DFT (r2SCAN) run on Ga2BaSe4 [Cccm] finished: K0 = 30 GPa
DFT (r2SCAN) run on Al2CuAgTe4 (110) surface [I-4] finished: surface energy = 0.35 J/m^2
r2SCAN+U run on GeMoO4 (011) surface [P21/c] finished: IP = 5.63 eV
DFT (r2SCAN) run on PbNi2Co15 [P4/nmm] finished: net spin moment = 1.59 μ_B/atom
hybrid DFT (HSE06) run on SnLa2CaO6 [R-3] finished: net spin moment = 0.00 μ_B/atom
DFT (r2SCAN) run on CsCuNpS3 [Cmcm] finished: E_form = -1.57 eV per atom
DFT (r2SCAN) run on Pt4Co5Mn [C2] finished: net spin moment = 1.52 μ_B/atom
DFT (r2SCAN) run on PbNa2Cs2Si11As10P2 [Pm] finished: E_form = -0.27 eV per atom
DFT (r2SCAN) run on NaKB2Te2O10 (210) surface [Pna21] finished: surface energy = 1.05 J/m^2
DFT (r2SCAN) run on TaY5N6 [C2/c] finished: net spin moment = 0.00 μ_B/atom
hybrid DFT (HSE06) run on GaNi3N [Pm-3m] finished: E_form = -0.23 eV per atom
DFT (r2SCAN) run on MgFeIr2 [Fm-3m], (210) surface finished: surface energy = 2.44 J/m^2
r2SCAN+D4 run on vanadium(V) oxide [I4/m] finished: surface energy weighted by Wulff facet area fractions = 0.22 J/m^2, fractional area of the dominant set of symmetry-equivalent faces on the Wulff polyhedron = 82 %, flatness of the equilibrium crystal shape = 1, elongation of the Wulff shape = 3, sphericity of the equilibrium crystal shape = 0.74, energy of formation for a particle 5 nanometres in size = -2.431 eV per atom
DFT (r2SCAN) run on Ga12IrSc4 [Im-3m] finished: K0 = 99 GPa
DFT (r2SCAN) run on Mo3AsTe3 [R-3], NSP calculation finished: E_form = -0.19 eV per atom
DFT (r2SCAN) run on Ti2Si3Se [Cmcm] finished: net spin moment = 0.00 μ_B/atom
r2SCAN+rVV10 run on Pb4Zr3TiO12 [I4mm], (100) surface finished: electron affinity χ from a semilocal functional = 2.81 eV, semilocal ionization energy = 5.48 eV
DFT (r2SCAN) run on ZnGa2GeAsP3 [P212121] finished: calculated band-gap energy = 1.48 eV
hybrid DFT (HSE06) run on MgLiCs13Ge16 [P21/c] finished: calculated band-gap energy = 1.79 eV
HSE06+D3 run on AlGa2InHg2S8 [P2] finished: calculated lowest direct bandgap = 2.80 eV, calculated Eg^SOC = 2.78 eV, crystallographic density Dx = 4.99 g/cm3, signed distance to the hull of all other phases (positive above) = 27 meV per atom
r2SCAN+rVV10 run on SnCdAg2Se2S2 (110) surface [C2] finished: surface energy = 0.45 J/m^2
DFT (r2SCAN) run on TaPa [P4/nmm] finished: cell volume per atom = 21.1 A^3/atom
DFT (r2SCAN) run on KBa14GdSc16O40 [Pm] finished: crystallographic density Dx = 5.19 g/cm3, signed distance to the hull of all other phases (positive above) = 45 meV per atom, cohesive energy Ec = 6.34 eV per atom
LAK run on Al3Be12Mg12Si22P47 [P1] finished: net spin moment = 0.00 μ_B/atom